Computed values

Ti2NiAg2 in I4/mmm, no. 139, (001) face / r2SCAN meta-GGA / surface energy 0.95 J/m^2
BaCu6HgIn6O14 in R-3, no. 148, (02-21) face / r2SCAN meta-GGA (remark: may be polar) / surface energy 0.86 J/m^2
Ag2MgCl4 in Fd-3m, no. 227, (111) face / r2SCAN+rVV10 (remark: may be polar) / surface energy 0.62 J/m^2
Ni5Si in Cmmm, (001) surface / r2SCAN meta-GGA / surface energy 2.47 J/m^2